Computed values

CaCuAl(100) slab in I4/mmm, 8.6 Å film / optB86b-vdW / work function: 3.5 eV
Sc3ZnN(10-10) slab in R-3c, 3.5 Å film / optB88-vdW / work function: 2.1 eV
Ta6WC7 in C2/m, (001) surface, 13.9 Å film / r²SCAN / work function: 3.9 eV
MgW4Ir5 in P4/mmm, (110) surface, 3.9 Å film / r²SCAN / work function: 4.6 eV
BaAuZnGa2 in I-4m2, (100) surface, 6.9 Å film / PBEsol+D3(BJ) / work function: 3.4 eV
LaAgPb in P63mc, (11-20) surface, 9.7 Å film / r²SCAN / work function: 3.4 eV
ScZrSnC(11-20) slab in P6_3mc, 6.7 Å film / PBEsol / work function: 3.1 eV
Ta5Ru(110) slab in P4/mmm, 9.1 Å film / MS-PBEl / work function: 4.5 eV
inverse Heusler Fe2CoSi in F-43m, (110) surface, 3.9 Å film / PBEsol / work function: 4.9 eV
Zr4SnC2Sb in P-6m2, (11-20) surface, 5.1 Å film / HSE06 / work function: 3.5 eV
In2AlSb3(100) slab in Pmmn, 7.5 Å film / SOGGA / work function: 4.0 eV
Ti6MnP2(10-10) slab in P-62m, 5.9 Å film / HSE06 / work function: 3.7 eV